[r²SCAN] LuTl in Pm-3m, element: H: average H binding energy at interstitial sites = 0.41 eV atom⁻¹, relative volume change on filling with hydrogen = 41.1 %, decomposition energy after filling with hydrogen (negative if stable) = 180 meV/atom
[r²SCAN] LiAl(CN2)2 in C2/c: mean atomic volume = 9.9 Å^3/atom
[r²SCAN] rhombohedral sodium magnesium beryllium fluoride (NaMgBe3F9) in R3: formation energy from the elements = -3.49 eV atom⁻¹
[vdW-DF3-opt2] HgSiTe3 in C2/m: formation energy from the elements = -0.01 eV atom⁻¹